Simulation summary

r²SCAN gives the (20-21) surface of WN in P63/mmc a surface energy of 1.52 J/m^2.